{"compound": "cubic FeBaO₃", "method": "AM05", "density of states within about 0.4 eV of the Fermi level [states/eV per atom]": 0.248, "largest spin moment on one atom [μB]": 2.936}
{"compound": "Sn5Te6", "space_group": "C2/m", "method": "EV93", "density of states within about 0.4 eV of the Fermi level [states/eV per atom]": 0.496}
{"compound": "AlMgCa (101̄0) surface", "space_group": "P6̄2m, no. 189", "system": "t_film = 20.3 Å", "method": "r²SCAN", "surface energy [J/m2]": 0.96}
{"compound": "Sb₆STe₈", "system": "2D sheet", "method": "r²SCAN", "remark": "doubtful", "electron affinity [eV]": 4.42}
{"compound": "Sc₅O₂", "space_group": "P1̄, no. 2", "system": "neutral Sc vacancy (site 3 of 3), 28-atom cell, Sc-rich growth conditions", "method": "PET-MAD-S 1.6 (machine-learned potential)", "defect formation energy [eV]": 2.09}
{"compound": "SnInAgZr", "space_group": "Pmmm, no. 47", "method": "PBEsol", "density of states within about 0.4 eV of the Fermi level [states/eV per atom]": 0.389, "energy of mixing from ZrAgIn2 and ZrAgSn2 in the P4/mmm structure [meV/atom]": -18.30}
{"compound": "Ga₃PdSr₂ (112̄0) surface", "space_group": "P6̄m2, no. 187", "system": "t_film = 4.3 Å", "method": "PBEsol", "remark": "doubtful", "density of states within about 0.2 eV of the Fermi level [states/eV per atom]": 0.694}
{"compound": "Rh₇V₃ (110) surface", "space_group": "C2/m, no. 12", "system": "t_film = 14.5 Å", "method": "r²SCAN", "density of states within about 0.2 eV of the Fermi level [states/eV per atom]": 0.886}
{"compound": "AgCs₃F₄ (100) surface", "space_group": "Immm, no. 71", "system": "t_film = 8.1 Å", "method": "r²SCAN", "ionization energy [eV]": 3.08}
{"compound": "ZnAg₂SiS₄ (110) surface", "space_group": "Pmn2₁, no. 31", "system": "t_film = 10.0 Å", "method": "r²SCAN+SOC", "electron affinity [eV]": 3.38}
{"compound": "Pd₄ZrHf₂Si₄", "space_group": "C2/m, no. 12", "system": "neutral native Si interstitial, pure-element reservoirs, 33-atom supercell", "method": "HSE06", "remark": "doubtful: it includes the strain energy of another functional's geometry", "defect formation energy [eV]": 3.04}
{"compound": "AlGeO₃ (101̄0) surface", "space_group": "P3̄1m, no. 162", "system": "t_film = 4.2 Å", "method": "vdW-DF", "remark": "doubtful: it includes the strain energy of another functional's geometry", "surface energy [J/m2]": 1.40}
{"compound": "La2Ag4AlCdIn2", "space_group": "P4mm", "method": "MACE-MPA-0 (machine-learned potential)", "shear modulus (Hill average) [GPa]": 9.32, "Young's modulus (Hill average) [GPa]": 26.58, "highest zone-centre vibration of the computed cell [cm⁻¹]": 246.9, "Poisson's ratio (Hill average)": 0.426, "longitudinal speed of sound in a polycrystal [km/s]": 3.137, "transverse speed of sound in a polycrystal [km/s]": 1.127}
{"compound": "ordered Cd₀.₅Hg₀.₅Te", "space_group": "P3₁21, no. 152", "system": "neutral Te vacancy, pure-element reservoirs, 36-atom supercell", "method": "PBEsol", "defect formation energy [eV]": 1.10}
{"compound": "SrNiCu2Ga4", "space_group": "R-3m", "system": "(10-10) surface, 3.6 Å film", "method": "HSE03", "work function [eV]": 3.96}
{"compound": "Ba2Pt3Ga", "space_group": "Pmm2", "system": "Ge substituting for Ga, 1 in 4", "method": "LDA", "remark": "doubtful: it includes the strain energy of another functional's geometry", "substitution energy [eV]": -0.05}